DFT results

When Sc5SnSe4 (I4/m) is calculated with OFR2, the density of states within about 0.2 eV of the Fermi level is 0.520 states/eV per atom.
We ran PBEsol on PdNb (P2/m) and found that its density of states within about 0.2 eV of the Fermi level is 0.708 states/eV per atom.